Computed values

| Compound | Symmetry | Theory | Average nearest-neighbor distance around Ge (CN = 14) [Å] |
|---|---|---|---|
| Ru4Al5Ge | Cmmm | r²SCAN | 2.784 |